DFT results

According to LDA, ordered LiAgSe₀.₅Te₀.₅ in P6̄m2, #187 (remark: doubtful: it relaxed to a cell whose proportions differ from the given one's by over 8%) has a ΔH_f of -0.5 eV/atom.

According to LAK, ordered Mg₀.₅Cd₀.₅S in R3m, #160 has a ΔH_f of -1.3 eV/atom.